First-principles data

## K2PmPuO6 in Fm-3m, cubic
r²SCAN results
total moment (4f moments not included): 0.00 μB per formula unit

## MgPtSn2 in Cmcm, orthorhombic
r²SCAN results
Im ε_inter at ħω = 3 eV: 15
Im ε_inter at ħω = 5 eV: 7.3

## Li4CrReO6 in C2, monoclinic
r2SCAN+SOC results
orbital moment μL of Cr for spins parallel to [1 0.38 0.03]: -0.037 Bohr magnetons
orbital moment μL of Re for spins parallel to [1 0.38 0.03]: -0.356 Bohr magnetons
orbital moment μL of Cr for spins parallel to [0 0.27 1]: -0.033 Bohr magnetons
orbital moment μL of Re for spins parallel to [0 0.27 1]: -0.354 Bohr magnetons

## RbBa(CO3)F in P-6m2, hexagonal
HSE results
calculated bandgap energy: 5.72 eV